Calculated properties

Task: estimate the PET-OMat-S (machine-learned potential) result for hexagonal Sc3Ru3BP2 in P-62m.
Answer: VRH shear modulus G 112.2 GPa, Hill-averaged Young's modulus 277.3 GPa, C11 344.4 GPa, C12 100.0 GPa, C13 111.5 GPa and C33 251.5 GPa